Simulation summary

compound	space group	case	theory	result
triclinic C4H8Li2O8	P-1, No. 2	(1-11) slab, terminated by H (out of C2H3), with HO, HO, O, C2H2 (out of C2H3) and H beneath, from the bulk band edges	r2SCAN+rVV10	ionization energy 6.64 eV
Cu2HgSiSe3S	Cm	(11-1) surface, ending in half a plane of Hg over S, from the bulk band edges	r2SCAN meta-GGA	electron affinity 4.53 eV